Relaxed structures from a DFT study of these cases:
- an O vacancy with added N near the interface of amorphous HfO2 on amorphous SiO2
- an O vacancy near the interface of amorphous HfO2 on amorphous SiO2

They can include metastable forms and reference structures, such as a clean host or a free molecule. Learned potentials proposed many of the starting structures, and made any amorphous part.

A periodic cell (Hf40NO149Si35, charge +3, net moment 2 μB), relaxed in r2SCAN:
225
Lattice="11 0 0 0 11 0 0 0 24.3671" pbc="T T T"
Hf 3.373 10.769 0.114
Si 8.04 2.518 0.181
O 7.204 3.922 0.166
Hf 8.012 7.5 0.192
O 1.428 3.152 0.494
O 6.964 1.448 0.846
Hf 4.403 7.577 0.861
O 1.028 8.552 0.866
O 9.397 2.857 1.079
Hf 10.92 4.386 1.14
O 6.258 8.203 1.241
O 1.677 0.226 1.253
Hf 7.218 10.236 1.334
O 8.983 8.985 1.368
Hf 10.725 10.536 1.488
O 3.955 1.006 1.797
O 3.595 9.329 1.779
O 8.899 0.348 1.99
O 8.584 6.452 1.962
Hf 2.19 2.021 2.118
O 0.798 5.817 2.239
O 3.453 6.792 2.461
Hf 5.625 2.111 2.588
O 4.104 3.469 2.625
O 5.827 10.982 2.743
O 0.132 1.284 2.855
Hf 1.439 7.735 2.886
O 7.391 3.079 2.969
O 10.964 9.181 3.012
Hf 9.238 2.014 3.126
O 9.837 4.193 3.173
O 1.376 3.404 3.35
Hf 7.93 5.076 3.319
Hf 9.132 8.22 3.301
O 7.448 9.301 3.378
Hf 3.66 10.415 3.394
O 6.011 5.428 3.62
Hf 4.052 5.242 3.675
O 2.554 1.003 3.946
O 10.824 7.035 4.233
Hf 0.449 4.998 4.301
O 2.529 8.851 4.279
O 8.199 0.746 4.428
O 5.41 1.583 4.612
O 8.165 6.743 4.598
Hf 6.573 10.595 4.583
O 2.29 5.945 4.71
O 4.743 9.866 4.992
Hf 1.141 1.892 5.061
O 10.062 2.268 5.174
O 4.908 6.918 5.335
O 9.412 9.104 5.302
O 4.232 4.186 5.505
O 7.645 4.315 5.532
O 1.317 3.803 5.783
O 0.379 0.124 5.876
Hf 6.594 6.001 5.928
Hf 9.357 0.182 6.016
O 10.175 5.21 5.961
Hf 3.741 8.399 6.027
Hf 9.826 7.25 6.117
Hf 4.507 2.269 6.352
O 6.975 9.161 6.386
O 2.515 1.689 6.613
Hf 2.659 5.03 6.644
Hf 9.151 3.478 6.66
N 7.319 10.281 6.765
O 8.292 1.652 7.057
O 8.095 6.763 7.136
O 0.492 7.89 7.094
O 3.115 6.903 7.343
O 2.711 9.815 7.282
O 5.013 0.553 7.391
Hf 0.734 9.912 7.477
O 5.935 2.934 7.638
O 4.965 8.697 7.719
O 9.713 10.322 7.826
O 10.951 2.983 7.959
O 3.433 3.629 7.981
O 5.866 5.741 8.007
O 1.242 5.364 8.089
Hf 6.738 1.126 8.376
Hf 1.821 2.18 8.542
O 8.762 4.181 8.533
O 0.825 0.449 8.82
Hf 1.698 7.256 8.827
Hf 4.062 10.307 8.861
Hf 7.858 6.053 9.038
Hf 4.912 7.361 9.234
Hf 5.08 4.04 9.279
Hf 10.794 4.535 9.289
O 9.84 6.422 9.288
O 3.39 1.221 9.421
O 3.189 8.465 9.54
O 0.469 8.846 9.466
O 6.095 10.44 9.53
O 8.447 1.273 9.671
O 6.931 7.661 9.693
Hf 9.965 10.921 9.818
O 3.791 5.783 9.868
O 5.989 2.222 10.048
O 6.83 4.703 10.247
O 1.357 3.419 10.258
O 1.092 6.214 10.539
O 9.056 9.267 10.62
Hf 7.95 3.024 10.686
Hf 10.433 7.692 10.889
O 3.972 3.6 10.997
O 9.844 3.692 10.966
Hf 7.029 9.328 11.023
O 5.104 8.281 11.201
O 3.878 10.523 11.196
O 10.759 0.841 11.292
Hf 4.138 1.601 11.397
Hf 2.59 5.026 11.504
O 8.985 6.632 11.836
Hf 0.271 2.57 11.985
O 7.388 10.955 12.035
Si 4.187 9.252 12.159
O 2.353 1.845 12.34
O 7.777 2.498 12.512
O 0.381 7.955 12.543
O 5.401 1.487 12.862
O 7.295 8.185 12.931
Si 6.983 1.167 13.029
O 1.083 4.322 12.966
O 3.513 5.885 12.982
O 2.98 8.655 13.037
Si 8.433 7.031 13.293
O 5.304 9.705 13.286
O 0.363 1.879 13.843
Si 1.897 1.407 13.891
O 2.091 10.843 14.003
O 7.748 5.839 14.121
Si 0.104 7.642 14.105
Si 6.197 8.636 14.121
O 9.697 4.171 14.241
O 9.493 7.791 14.257
Si 0.287 4.586 14.433
Si 4.345 6.02 14.369
O 5.38 7.288 14.36
Si 2.384 9.332 14.411
O 7.455 0.835 14.523
O 5.09 4.596 14.592
O 0.498 6.169 14.588
O 2.854 2.2 14.887
O 1.014 8.671 14.934
Si 8.441 4.759 15.135
O 7.081 9.329 15.27
O 3.472 9.283 15.603
O 7.254 3.817 15.738
O 3.479 6.298 15.721
Si 7.653 10.814 15.742
O 0.751 3.905 15.808
Si 5.633 3.924 15.98
O 4.969 2.477 16.306
O 9.173 10.904 16.31
Si 3.42 2.016 16.401
O 9.178 5.473 16.383
O 3.094 0.512 16.86
O 0.283 1.458 16.857
O 6.71 0.26 16.954
Si 0.897 2.964 17.12
Si 3.352 9.947 17.087
O 5.103 4.874 17.202
Si 4.206 6.24 17.187
O 2.498 2.921 17.381
O 5.298 7.417 17.413
Si 10.003 0.667 17.492
O 4.691 9.883 17.921
Si 8.928 5.745 17.956
O 2.31 9.079 17.968
O 7.63 6.63 18.121
Si 6.144 10.434 18.203
O 9.144 1.813 18.287
O 3.084 6.503 18.326
O 0.137 3.523 18.441
Si 6.447 7.584 18.547
O 7.013 9.107 18.545
O 10.192 6.52 18.577
O 10.402 10.587 18.64
O 8.659 4.354 18.728
Si 2.566 7.883 19.047
Si 9.673 3.151 19.052
O 6.063 0.437 19.437
O 1.203 7.597 19.815
Si 10.659 7.219 19.944
O 5.919 7.15 20.024
Si 9.892 10.188 20.129
O 3.621 8.369 20.196
O 9.825 8.578 20.263
O 8.454 10.839 20.458
Si 7.067 0.632 20.657
O 9.703 2.992 20.683
O 7.242 2.216 20.834
Si 4.737 7.569 21.047
O 10.489 6.169 21.189
O 10.916 10.794 21.241
Si 8.393 2.998 21.637
O 4.013 6.272 21.701
O 6.334 0.048 21.966
O 7.852 4.473 22.045
O 5.417 8.542 22.191
O 0.971 1.783 22.617
Si 0.395 0.246 22.693
O 2.659 4.062 22.694
O 5.276 4.243 22.759
Si 10.691 6.494 22.754
O 1.064 7.397 22.831
Si 3.915 5.132 22.857
Si 6.156 9.787 22.907
O 8.59 2.193 23.057
O 1.654 10.165 23.108
Si 6.739 4.761 23.194
O 9.492 7.367 23.328
Si 2.109 2.687 23.352
O 3.262 1.637 23.744
O 6.719 6.295 23.65
Si 1.646 8.575 23.722
O 7.533 9.398 23.694
O 10.78 5.202 23.771
O 3.268 8.589 23.833
O 10.404 10.992 23.926
O 5.344 10.35 24.229
O 3.883 5.891 24.283

A periodic cell (Hf40NO149Si35, charge +1), relaxed in r2SCAN:
225
Lattice="11 0 0 0 11 0 0 0 24.3671" pbc="T T T"
O 7.239 3.96 0.139
Hf 3.387 10.784 0.13
Si 8.043 2.541 0.19
Hf 8.024 7.534 0.216
O 1.461 3.157 0.456
O 6.964 1.499 0.88
Hf 4.403 7.572 0.91
O 1.042 8.602 0.864
O 9.405 2.869 1.066
O 1.687 0.285 1.235
Hf 10.952 4.381 1.199
O 6.253 8.224 1.21
O 9.027 9.021 1.342
Hf 7.223 10.274 1.379
Hf 10.743 10.567 1.487
O 3.968 1.029 1.774
O 3.599 9.342 1.796
O 8.921 0.383 1.938
O 8.561 6.532 2
Hf 2.226 2.08 2.11
O 0.758 5.891 2.221
O 3.389 6.806 2.463
O 4.042 3.431 2.639
Hf 5.628 2.099 2.655
O 5.808 10.989 2.763
O 0.126 1.308 2.888
Hf 1.458 7.763 2.934
O 7.37 3.128 3.032
O 10.996 9.228 3.008
Hf 9.21 2.05 3.112
O 9.773 4.287 3.116
O 5.922 5.519 3.11
O 1.285 3.496 3.212
Hf 7.825 5.159 3.348
Hf 9.161 8.254 3.277
O 7.481 9.313 3.306
Hf 3.659 10.473 3.391
Hf 4.064 5.247 3.65
O 2.547 1.077 3.928
O 10.827 7.077 4.24
Hf 0.395 5.044 4.277
O 2.541 8.872 4.316
O 8.195 0.763 4.353
O 5.385 1.628 4.645
O 8.127 6.831 4.624
O 2.255 5.971 4.677
Hf 6.604 10.488 4.682
Hf 1.061 1.93 4.995
O 4.67 9.98 5.009
O 10.012 2.431 5.102
O 4.951 6.881 5.271
O 9.46 9.125 5.264
O 4.155 4.159 5.449
O 7.488 4.537 5.567
O 0.308 0.18 5.746
O 1.286 3.83 5.715
O 10.122 5.259 5.938
Hf 9.213 0.182 6.02
Hf 3.857 8.423 6.048
Hf 6.694 6.33 6.106
Hf 9.835 7.338 6.122
O 6.901 9.106 6.136
Hf 4.476 2.265 6.353
O 2.45 1.686 6.581
Hf 9.04 3.567 6.572
Hf 2.637 5.039 6.599
N 7.327 10.401 6.678
O 8.319 1.717 7.041
O 0.49 7.936 7.096
O 3.09 6.905 7.285
O 8.233 6.876 7.312
O 2.73 9.723 7.315
Hf 0.761 9.986 7.258
O 4.86 0.528 7.457
O 5.942 2.84 7.623
O 4.983 8.616 7.774
O 9.801 10.248 7.786
O 10.984 2.966 7.93
O 3.434 3.619 7.955
O 1.229 5.396 8.072
O 5.939 5.758 8.059
Hf 6.763 0.859 8.184
Hf 1.825 2.154 8.498
O 8.789 4.187 8.469
O 0.887 0.388 8.71
Hf 1.686 7.312 8.78
Hf 4.02 10.294 8.907
Hf 7.896 5.993 9.147
Hf 10.809 4.488 9.244
Hf 5.122 3.947 9.255
Hf 4.932 7.343 9.322
O 9.865 6.351 9.406
O 3.332 1.195 9.481
O 0.44 8.843 9.536
O 6.058 10.336 9.534
O 8.422 1.038 9.609
O 3.192 8.425 9.591
Hf 10.069 10.748 9.748
O 6.935 7.567 9.832
O 3.852 5.733 9.874
O 5.944 2.122 10.065
O 6.881 4.553 10.231
O 1.372 3.438 10.25
O 1.171 6.256 10.536
Hf 7.945 2.803 10.589
O 9.075 9.202 10.671
O 9.819 3.59 10.888
Hf 10.481 7.636 10.938
O 3.982 3.575 10.987
Hf 7.056 9.311 11.008
O 10.811 0.829 11.168
O 5.113 8.277 11.288
O 3.884 10.517 11.252
Hf 4.188 1.597 11.39
Hf 2.606 5.016 11.456
Hf 0.276 2.541 11.916
O 9.006 6.606 11.916
O 7.316 10.896 12.098
Si 4.191 9.257 12.218
O 2.368 1.831 12.338
O 7.817 2.412 12.462
O 0.402 7.926 12.609
O 5.401 1.512 12.925
O 1.035 4.313 12.943
O 3.499 5.864 12.984
O 7.292 8.189 12.972
Si 6.971 1.15 13.053
O 2.967 8.648 13.074
Si 8.432 7.043 13.345
O 5.255 9.712 13.393
O 0.34 1.859 13.794
Si 1.875 1.393 13.863
O 2.034 10.826 14.037
Si 6.185 8.63 14.149
O 7.734 5.869 14.197
Si 0.1 7.615 14.157
O 9.656 4.159 14.258
O 9.492 7.8 14.316
Si 0.256 4.554 14.406
Si 4.328 6.013 14.363
O 5.37 7.275 14.38
Si 2.363 9.321 14.439
O 7.47 0.839 14.549
O 5.076 4.591 14.603
O 0.466 6.132 14.631
O 2.821 2.168 14.893
O 1.018 8.632 14.998
Si 8.428 4.758 15.167
O 7.073 9.317 15.308
O 3.453 9.289 15.633
O 3.469 6.292 15.727
O 7.236 3.814 15.765
O 0.724 3.858 15.781
Si 7.649 10.804 15.756
Si 5.615 3.92 15.987
O 4.948 2.474 16.308
O 9.168 10.875 16.33
Si 3.4 2.01 16.397
O 9.178 5.441 16.427
O 3.097 0.517 16.905
O 0.28 1.43 16.864
O 6.711 0.262 16.972
Si 0.879 2.946 17.103
Si 3.347 9.95 17.112
O 5.083 4.864 17.214
Si 4.202 6.241 17.186
O 2.479 2.923 17.373
O 5.312 7.403 17.409
Si 10.003 0.64 17.503
O 4.697 9.866 17.93
Si 8.926 5.718 17.996
O 2.302 9.094 18.001
O 7.63 6.609 18.156
Si 6.147 10.424 18.212
O 9.145 1.788 18.296
O 3.089 6.519 18.331
O 0.123 3.51 18.426
O 7.022 9.096 18.537
O 10.187 6.489 18.625
Si 6.448 7.576 18.555
O 10.41 10.562 18.648
O 8.648 4.325 18.76
Si 9.673 3.125 19.064
Si 2.566 7.888 19.068
O 6.068 0.414 19.455
O 1.204 7.582 19.826
O 5.909 7.162 20.028
Si 10.664 7.198 19.987
Si 9.907 10.174 20.145
O 3.619 8.381 20.209
O 9.832 8.564 20.281
O 8.465 10.823 20.457
Si 7.084 0.627 20.666
O 9.729 2.961 20.691
O 7.272 2.213 20.803
Si 4.743 7.594 21.069
O 10.509 6.161 21.234
O 10.942 10.79 21.232
Si 8.409 2.988 21.64
O 4.02 6.297 21.715
O 6.355 0.074 21.982
O 7.883 4.473 22.011
O 5.43 8.588 22.176
O 1.01 1.787 22.576
Si 0.436 0.25 22.686
O 2.702 4.065 22.675
O 5.318 4.273 22.726
Si 10.713 6.493 22.807
Si 3.948 5.141 22.864
O 1.091 7.396 22.85
Si 6.172 9.813 22.931
O 8.572 2.182 23.057
O 1.691 10.165 23.087
Si 6.782 4.793 23.171
Si 2.143 2.688 23.334
O 9.517 7.383 23.351
O 6.776 6.332 23.587
O 3.298 1.63 23.691
Si 1.671 8.584 23.736
O 7.549 9.424 23.698
O 10.797 5.201 23.808
O 10.439 0.012 23.905
O 3.294 8.582 23.85
O 5.355 10.389 24.232
O 3.924 5.886 24.293

A periodic cell (Hf40NO149Si35, charge +2, net moment 1 μB), relaxed in r2SCAN:
225
Lattice="11 0 0 0 11 0 0 0 24.3671" pbc="T T T"
Si 8.269 2.492 0.106
O 7.481 3.99 0.24
Hf 3.463 10.609 0.436
O 7.188 1.358 0.456
O 1.398 3.269 0.511
O 0.848 8.617 1.001
O 9.53 2.727 1.124
Hf 10.847 4.42 1.225
Hf 4.539 7.388 1.154
O 6.352 8.347 1.216
Hf 7.305 10.43 1.186
O 8.916 8.974 1.41
O 8.594 6.401 1.537
Hf 10.761 10.406 1.646
O 1.716 0.165 1.688
O 8.953 0.333 1.972
O 3.912 9.308 2.017
O 4.092 0.802 2.065
Hf 2.44 2.168 2.054
O 5.543 5.691 2.43
O 0.459 5.894 2.39
Hf 7.471 5.033 2.481
O 3.135 6.798 2.514
O 4.017 3.342 2.686
O 7.189 3.017 2.846
O 6.339 10.919 2.888
Hf 5.549 1.852 3.003
O 0.918 3.258 3.05
O 9.447 4.337 3.02
Hf 9.034 7.772 3.141
Hf 9.154 2.1 3.179
Hf 1.354 7.578 3.317
O 10.688 9.102 3.376
O 10.783 0.784 3.503
Hf 3.039 10.253 3.509
Hf 3.918 5.25 3.618
O 2.523 1.233 3.97
O 7.67 6.418 4.001
O 8.155 9.204 4.192
O 8.219 0.822 4.419
Hf 0.07 4.792 4.366
O 10.464 6.902 4.512
O 2.003 5.842 4.591
O 2.458 8.619 4.709
Hf 9.708 10.478 4.848
O 5.54 1.516 4.909
O 4.509 10.121 4.897
Hf 6.556 10.387 4.926
O 10.02 2.788 4.998
Hf 1.008 1.869 5.063
O 4.662 6.436 5.136
O 4.019 3.935 5.34
O 6.177 8.43 5.623
O 1.302 3.76 5.689
O 7.381 4.426 5.828
Hf 6.643 6.317 5.772
O 0.338 0.159 5.912
Hf 4.137 8.421 6.066
O 10.074 5.073 6.211
O 10.036 9.058 6.326
Hf 4.422 2.232 6.477
Hf 2.688 5.041 6.512
Hf 8.871 3.433 6.631
Hf 10.084 7.065 6.616
N 8.157 0.035 6.66
O 2.429 1.616 6.672
O 8.106 1.517 6.904
O 8.089 6.919 7.052
O 0.951 7.618 7.074
Hf 0.802 9.714 7.298
O 2.783 9.745 7.272
O 5.042 0.456 7.447
O 3.39 6.822 7.382
O 5.898 2.893 7.727
O 3.416 3.608 7.933
O 5.076 8.759 7.909
O 10.88 2.907 7.984
O 1.33 5.242 8.04
O 5.872 5.807 8.046
O 8.316 10.55 7.984
Hf 6.698 1.051 8.495
Hf 1.693 2.077 8.494
O 0.514 0.321 8.566
O 8.695 4.168 8.586
Hf 1.902 7.114 8.82
Hf 7.793 6.059 8.907
O 9.877 6.49 8.919
Hf 3.999 10.266 8.923
Hf 10.783 4.51 9.194
O 0.505 8.751 9.247
Hf 5.037 4.048 9.254
Hf 4.952 7.346 9.291
O 3.249 1.152 9.446
O 3.209 8.454 9.613
Hf 9.795 0.043 9.651
O 8.412 1.517 9.679
O 6.987 7.653 9.733
O 5.998 10.504 9.715
O 3.67 5.813 9.861
O 5.924 2.254 10.12
O 1.33 3.382 10.224
O 6.746 4.795 10.25
O 0.997 6.137 10.47
O 9.091 9.3 10.463
Hf 7.928 3.186 10.704
Hf 10.482 7.722 10.699
O 3.935 3.597 10.98
O 9.858 3.757 10.956
Hf 7.068 9.327 11.002
O 10.704 0.855 11.118
O 5.136 8.28 11.241
O 3.827 10.517 11.281
Hf 4.187 1.587 11.374
Hf 2.542 4.984 11.463
O 9.04 6.622 11.653
Hf 0.256 2.537 11.911
O 7.542 10.954 11.996
Si 4.235 9.257 12.203
O 2.368 1.839 12.308
O 0.428 8.017 12.373
O 7.806 2.528 12.51
O 5.471 1.424 12.833
O 7.345 8.147 12.832
O 1.071 4.274 12.915
O 3.489 5.887 12.927
Si 7.071 1.152 12.98
Si 8.502 6.998 13.124
O 3.08 8.634 13.138
O 5.402 9.706 13.29
Si 1.913 1.406 13.847
O 0.36 1.81 13.77
Si 0.171 7.667 13.935
O 7.792 5.83 13.972
O 2.183 10.856 14.036
O 9.556 7.765 14.082
Si 6.292 8.59 14.062
O 9.708 4.19 14.222
Si 4.337 6.046 14.294
O 5.437 7.266 14.311
Si 0.297 4.607 14.356
O 0.555 6.19 14.435
O 7.586 0.79 14.464
O 5.062 4.614 14.542
Si 2.445 9.347 14.469
O 1.031 8.675 14.848
O 2.833 2.236 14.862
Si 8.447 4.811 15.072
O 7.236 9.236 15.189
O 3.483 6.372 15.648
O 0.762 3.932 15.732
O 7.248 3.891 15.693
O 3.481 9.307 15.713
Si 7.68 10.757 15.681
Si 5.626 3.992 15.939
O 4.946 2.562 16.31
O 9.151 5.585 16.311
Si 3.403 2.071 16.374
O 9.121 10.868 16.434
O 6.527 0.145 16.72
O 0.243 1.489 16.845
O 3.096 0.569 16.857
Si 0.867 3.004 17.052
O 5.13 4.994 17.136
Si 4.188 6.331 17.121
Si 3.365 10.021 17.18
O 2.461 2.963 17.351
O 5.219 7.556 17.424
Si 9.99 0.696 17.541
Si 8.862 5.824 17.889
O 7.568 6.725 18.018
O 2.316 9.137 18.037
Si 6.153 10.533 18.149
O 3.04 6.527 18.247
O 4.632 10.072 18.151
O 9.101 1.864 18.26
O 0.07 3.626 18.319
Si 6.409 7.672 18.53
O 6.982 9.193 18.545
O 8.561 4.405 18.6
O 10.097 6.547 18.618
O 10.456 10.71 18.754
Si 9.619 3.244 18.942
Si 2.548 7.874 19.043
O 6.418 0.698 19.2
O 1.171 7.583 19.769
O 5.939 7.194 20.012
Si 10.632 7.238 19.968
O 3.586 8.255 20.237
Si 9.976 10.235 20.239
O 9.837 8.623 20.274
Si 7.148 0.685 20.617
O 9.71 3.129 20.564
O 8.566 10.924 20.612
O 7.28 2.232 21.02
Si 4.744 7.501 21.069
O 10.549 6.209 21.233
O 0.028 10.709 21.395
Si 8.494 3.095 21.616
O 6.159 10.929 21.638
O 4.149 6.139 21.722
O 7.898 4.545 22.045
O 5.342 8.491 22.233
O 1.197 1.694 22.668
Si 0.549 0.192 22.835
O 2.829 3.949 22.754
Si 10.745 6.54 22.807
Si 6.062 9.832 22.781
O 5.402 4.169 22.937
Si 4.032 5.07 22.947
O 8.939 2.385 23.009
O 1.157 7.377 22.975
O 9.577 7.543 23.23
Si 6.852 4.776 23.259
O 1.789 10.119 23.311
Si 2.164 2.687 23.513
O 7.501 9.533 23.501
O 6.749 6.308 23.679
O 10.723 5.263 23.819
Si 1.662 8.527 23.959
O 10.566 0.04 24.093
O 5.287 10.49 24.061
O 3.264 8.479 24.223
O 3.178 1.702 24.332
O 3.943 5.868 24.338
Hf 8.009 7.69 24.34

A periodic cell (Hf40NO149Si35, charge +5), relaxed in r2SCAN:
225
Lattice="11 0 0 0 11 0 0 0 24.3671" pbc="T T T"
Si 8.358 2.412 0.084
O 7.519 3.886 0.282
O 7.33 1.233 0.398
Hf 3.506 10.551 0.411
O 1.407 3.202 0.483
O 0.992 8.536 1.022
Hf 4.604 7.302 1.068
Hf 7.36 10.34 1.146
O 9.588 2.615 1.158
Hf 10.852 4.334 1.18
O 6.394 8.319 1.221
O 8.99 8.882 1.328
O 8.6 6.309 1.479
Hf 10.791 10.342 1.511
O 1.738 0.086 1.739
Hf 2.432 2.13 2.036
O 3.869 9.251 2.02
O 9.008 0.2 2.07
O 4.112 0.759 2.084
Hf 7.473 4.936 2.407
O 5.559 5.612 2.427
O 0.332 5.904 2.362
O 3.152 6.713 2.414
O 4.016 3.304 2.67
O 7.223 2.908 2.875
O 6.378 10.916 2.857
Hf 5.526 1.855 3.046
O 0.94 3.292 3.022
O 9.438 4.258 3.006
Hf 9.099 7.619 3.038
Hf 9.171 2.033 3.205
Hf 1.407 7.443 3.176
O 10.816 9.018 3.245
O 10.873 0.802 3.482
Hf 3.157 10.326 3.515
Hf 3.922 5.206 3.593
O 2.564 1.262 4.004
O 7.699 6.33 3.95
O 8.236 9.08 4.085
Hf 0.027 4.781 4.34
O 1.978 5.846 4.503
O 10.469 6.897 4.515
O 2.405 8.701 4.475
O 8.368 0.622 4.555
Hf 9.907 10.319 4.621
Hf 6.645 10.261 4.76
O 5.554 1.518 4.944
O 4.556 10.133 4.883
O 9.984 2.757 5.024
Hf 1.012 1.87 5.083
O 4.643 6.433 5.104
O 3.985 3.93 5.325
O 6.17 8.394 5.553
O 1.257 3.792 5.667
Hf 6.641 6.281 5.704
O 0.29 0.17 5.912
O 7.36 4.383 5.878
Hf 4.129 8.415 6.046
O 10.005 5.098 6.191
O 9.906 9.154 6.344
Hf 4.385 2.255 6.502
Hf 2.653 5.044 6.506
Hf 10.032 7.12 6.591
O 2.373 1.658 6.72
Hf 8.917 3.504 6.664
N 7.675 0.037 6.826
O 7.824 1.32 6.973
O 8.039 6.935 7.008
O 0.869 7.727 7.054
O 3.305 6.874 7.295
O 2.669 9.804 7.264
Hf 0.69 9.79 7.391
O 4.962 0.536 7.548
O 5.824 2.95 7.803
O 5.005 8.828 7.846
O 3.371 3.67 7.932
O 7.84 10.387 7.854
O 10.803 2.98 7.955
O 1.266 5.3 7.994
O 5.825 5.878 8.055
Hf 1.588 2.106 8.55
O 8.659 4.244 8.606
O 0.298 0.394 8.686
Hf 6.46 1.211 8.77
Hf 1.848 7.159 8.785
Hf 7.753 6.147 8.904
O 9.846 6.56 8.874
Hf 3.882 10.309 8.93
Hf 10.749 4.581 9.217
Hf 4.942 4.164 9.308
Hf 4.923 7.418 9.272
O 0.51 8.775 9.286
O 3.148 1.189 9.497
O 8.347 1.608 9.624
O 3.17 8.481 9.578
O 6.955 7.774 9.697
O 3.645 5.871 9.834
O 5.872 10.543 9.793
Hf 9.71 0.16 9.991
O 1.244 3.394 10.222
O 5.83 2.385 10.25
O 6.702 4.892 10.258
O 0.959 6.162 10.44
O 9.047 9.308 10.483
Hf 7.91 3.322 10.729
Hf 10.474 7.754 10.732
O 3.835 3.655 11.008
O 9.828 3.831 10.982
Hf 6.988 9.333 11.094
O 5.065 8.274 11.222
O 3.736 10.537 11.302
O 10.671 0.889 11.385
Hf 4.065 1.619 11.457
Hf 2.52 5.084 11.519
O 9.034 6.611 11.617
O 7.652 0.068 11.839
Hf 0.214 2.664 12.049
Si 4.207 9.281 12.205
O 2.289 1.899 12.381
O 0.451 8.021 12.386
O 7.776 2.593 12.496
O 5.473 1.388 12.781
O 7.377 8.137 12.821
Si 7.086 1.177 12.922
O 3.502 5.964 12.937
O 1.101 4.356 12.951
Si 8.521 6.971 13.11
O 5.53 9.721 13.133
O 3.119 8.697 13.218
Si 1.873 1.458 13.946
O 0.334 1.919 13.883
O 7.796 5.805 13.935
Si 0.187 7.702 13.965
O 9.566 7.751 14.06
Si 6.33 8.611 14.053
O 2.14 10.904 14.067
O 9.753 4.227 14.19
Si 4.353 6.09 14.319
O 5.442 7.322 14.298
O 7.606 0.763 14.379
Si 0.326 4.67 14.428
O 5.076 4.655 14.539
O 0.602 6.244 14.486
Si 2.44 9.408 14.535
O 2.849 2.27 14.912
O 1.018 8.733 14.871
Si 8.463 4.808 15.054
O 7.26 9.27 15.168
O 7.267 3.887 15.662
O 3.508 6.42 15.667
Si 7.716 10.794 15.656
O 0.785 3.981 15.783
O 3.49 9.375 15.757
Si 5.65 4.023 15.938
O 4.973 2.598 16.319
O 9.176 5.589 16.276
Si 3.432 2.114 16.429
O 9.166 10.925 16.374
O 6.571 0.189 16.699
O 3.12 0.617 16.918
O 0.292 1.52 16.866
Si 0.902 3.038 17.101
O 5.178 5.038 17.128
Si 4.229 6.37 17.138
Si 3.404 10.072 17.242
O 2.495 3.019 17.394
O 5.258 7.602 17.421
Si 10.023 0.717 17.523
Si 8.893 5.837 17.858
O 7.624 6.771 17.978
O 2.375 9.173 18.103
Si 6.218 10.579 18.141
O 4.694 10.127 18.179
O 9.13 1.875 18.252
O 3.091 6.552 18.272
O 0.087 3.654 18.352
Si 6.466 7.711 18.507
O 7.042 9.231 18.524
O 8.565 4.42 18.566
O 10.155 6.525 18.577
O 10.45 10.685 18.712
Si 9.622 3.264 18.928
Si 2.591 7.887 19.081
O 6.52 0.736 19.195
O 1.204 7.592 19.788
Si 10.668 7.213 19.933
O 6.003 7.213 19.99
O 9.839 8.58 20.245
Si 9.999 10.19 20.194
O 3.622 8.226 20.3
Si 7.199 0.657 20.632
O 9.698 3.153 20.551
O 8.627 10.911 20.65
O 7.303 2.176 21.147
Si 4.809 7.448 21.059
O 10.587 6.163 21.194
O 0.105 10.623 21.333
Si 8.526 3.09 21.633
O 6.181 10.843 21.592
O 4.25 6.056 21.698
O 7.904 4.526 22.104
O 5.417 8.391 22.275
O 1.248 1.618 22.634
O 2.853 3.879 22.73
Si 0.603 0.12 22.758
Si 10.782 6.463 22.763
Si 6.098 9.776 22.754
Si 4.062 4.993 22.913
O 9.076 2.418 23.019
O 5.411 4.063 22.994
O 1.189 7.304 22.977
O 9.598 7.444 23.209
Si 6.849 4.69 23.31
O 1.827 10.054 23.319
Si 2.192 2.62 23.482
O 7.539 9.487 23.491
O 10.759 5.191 23.797
O 6.694 6.203 23.819
Si 1.745 8.447 23.925
O 10.591 10.979 24.015
O 5.328 10.44 24.053
O 3.348 8.426 24.176
O 3.934 5.804 24.302
Hf 8.019 7.622 24.271
O 3.177 1.636 24.354
